Simulation summary

compound, system, functional, remark, C_Q(¹⁷O) [MHz], asymmetry parameter η of the electric field gradient tensor
underdense amorphous InGaZnO4 of density 4.75 g/cm³, "O atom (neighbours Ga at 1.82 Å (which has 4 O), Zn at 1.98 Å (4 O), In at 2.04 Å (5 O); 2.95 Å from the defect) at interstitial H (charge -1; as H on metal; nearest metals In at 1.8 Å, Ga at 2.8 Å, In at 3.1 Å, In at 3.1 Å and Zn at 3.2 Å)", LAK on r2SCAN geometries, such values missed their lab check; a learned potential made the glass; usually not the lowest form at this charge, 3.59, 0.86